[r2SCAN+rVV10] cubic AlSb [F-43m], tantalum substitutional on aluminum: distance from the Ta atom to its nearest neighbour, Al (charge -1) = 2.81 Å, displacement of the Ta atom from the lattice site (charge -1) = 2.52 Å, distance from the Ta atom to its nearest neighbour, Al (charge -2) = 2.66 Å, displacement of the Ta atom from the lattice site (charge -2) = 2.57 Å
[HSE] zinc-blende AlAs [F-43m], tantalum in an interstitial position: distance from the Ta atom to its nearest neighbour, Al (charge +2) = 2.67 Å, distance from the Ta atom to its nearest neighbour, Al (charge +1) = 2.56 Å, distance from the Ta atom to its nearest neighbour, Al (charge 0) = 2.54 Å